Within vdW-DF-cx, the (110) surface of MgY$_2$F$_8$ (space group C2/m, no. 12) (slab thickness = 11.0 Å) is found to have a VBM depth below vacuum of 7.75 eV.